- monoclinic hafnia in P2_1/c, no. 14, vanadium incorporated on the Hf sublattice, charge -1, spin 1, about C1 symmetry, nucleus: Hf with 7 O at 2.04 to 2.25 Å, 3.4 Å from the atom with the most spin: PBEsol on HSE06 geometries (remark: hardly checked against measurements for such a metal; the isotropic part lacks core polarization) isotropic ¹⁷⁷Hf hyperfine coupling a 3.50 MHz, axial ¹⁷⁷Hf hyperfine coupling b (A∥ = a + 2b) 0.14 MHz